transition-state theory on rev-vdW-DF2//r2SCAN+rVV10 (no better than guessing on published processes) gives the initial uptake of bis(2,4-dimethylpentadienyl)ruthenium after the inhibitor aniline (100 Pa; a layer with a one-molecule gap in each cell wherever it stays) on clean Ru(0001) vs. a-Si₃N₄ bearing 4.3 NH₂/nm² and 4.3 NH/nm² (precursor pressure at the surface 10 Pa) (remark: this method missed its lab check on sticking probabilities; first steps on ideal surfaces, not a film's selectivity; one patch of a glass that a learned potential made; the slab has a lower form; this approach missed its lab check on selectivity; uptake on Ru(0001) may be too high) a log10[uptake rate on Ru(0001) / uptake rate on Si₃N₄] at 150 °C of 13.0, a log10[uptake rate on Ru(0001) / uptake rate on Si₃N₄] at 250 °C of 10.3 and a log10[uptake rate on Ru(0001) / uptake rate on Si₃N₄] at 350 °C of 9.2.